{"compound": "Mg2ZnS3", "space_group": "P-3m1, trigonal", "system": "(11-20) surface, d_slab = 3.6 Å", "method": "HSE06@PBE", "theoretical minimum direct band gap [eV]": 3.001}
{"compound": "In2GaAlSb4", "space_group": "R3m, rhombohedral", "method": "PBE", "cell volume per atom [Å³ per atom]": 33}